DFT results

Task: estimate the PET-OMat-S+D3(BJ) (machine-learned potential) result for Sb2S2Te (space group R-3m, #166) (remark: without LO-TO splitting).
Answer: top zone-centre optical mode 233 cm-1